* LaPrPt10 (space group No. 71): r²SCAN electronic DOS in a window of about ±0.4 eV centered on the Fermi energy 0.740 states/eV per atom, spin polarization near the Fermi level 14.73 %, largest local magnetic moment (spin contribution) 1.935 μB, enthalpy of mixing ΔH_mix from the P6/mmm end members PrPt5 and LaPt5 -1.533 meV per atom
* HfTaSi (space group No. 129): r²SCAN+SOC electronic DOS in a window of about ±0.4 eV centered on the Fermi energy 0.397 states/eV per atom
* Tm2In (space group No. 194): PBEsol electronic DOS in a window of about ±0.4 eV centered on the Fermi energy 5.053 states/eV per atom, spin polarization near the Fermi level -85.72 %, largest local magnetic moment (spin contribution) 1.357 μB
* TiSe2 (space group No. 60), under biaxial strain of -2.4% in the (001) plane, other dimensions fixed: GFN1-xTB (tight binding) (remark: doubtful: it relaxed to a cell whose proportions differ from the given one's by over 8%) electronic DOS in a window of about ±0.4 eV centered on the Fermi energy 1.673 states/eV per atom, strain energy per atom 12.64 meV per atom, ⟨σ_∥⟩ (tension positive) -4.199 GPa
* TiWGe2Si2 (space group No. 22): HSE06 electronic DOS in a window of about ±0.4 eV centered on the Fermi energy 0.218 states/eV per atom
* Zr2CrZn3 (space group R-3m): r²SCAN electronic DOS in a window of about ±0.4 eV centered on the Fermi energy 0.800 states/eV per atom, largest local magnetic moment (spin contribution) 2.978 μB
* Zr4Mo4Al3Ga (space group Amm2), +1.2% biaxial strain in the (001) plane: r²SCAN electronic DOS in a window of about ±0.4 eV centered on the Fermi energy 0.510 states/eV per atom, ⟨σ_∥⟩ (tension positive) 3.595 GPa
* ZrCoNiGa (space group Imm2): TM electronic DOS in a window of about ±0.4 eV centered on the Fermi energy 0.493 states/eV per atom, spin polarization near the Fermi level -8.37 %, largest local magnetic moment (spin contribution) 1.252 μB
* ZrScV10 (space group C2/m): PBEsol electronic DOS in a window of about ±0.4 eV centered on the Fermi energy 1.581 states/eV per atom
* CaMnRhAs2 (space group No. 22): SG4 electronic DOS in a window of about ±0.4 eV centered on the Fermi energy 0.618 states/eV per atom
* Zr2TiNbGe2 (space group No. 115): HISS electronic DOS in a window of about ±0.4 eV centered on the Fermi energy 0.396 states/eV per atom, largest normal-mode wavenumber at the simulation cell's Brillouin-zone center 348.9 cm⁻¹
* MgSi (space group No. 62): HSE06 electronic DOS in a window of about ±0.4 eV centered on the Fermi energy 0.252 states/eV per atom